Simulation summary

Q: What does r2SCAN give for Si at the Σ3 STGB (boundary plane (111), tilt axis [1-10]) in bcc W (interstitial solute, areal density 5.75 nm⁻²) (remark: the solute changed the boundary's structure)?
A: The minimum Si-W distance is 2.39 Å, the Bader partial charge on the Si solute is -0.41 e and the expansion normal to the boundary relative to the clean boundary is 0.55 Å.